With optB88-vdW//r²SCAN+rVV10, we obtain for the reaction Mo(PhEt)2 → Mo(PhEt)* + PhEt (Mo(PhEt)2 = bis(ethylbenzene)molybdenum) on amorphous SiO2 surface with an OH density of 4.1 nm⁻² (1.45 nm² cell) (remark: r2SCAN+rVV10 missed its lab check on barriers; a lower path may exist; from a constrained structure, not a true saddle; one patch of a glass that a learned potential made; the slab has a lower form) an activation barrier (from the adsorbed state) of 2.26 eV and a transition-state energy (relative to the separated reactants) of 0.81 eV.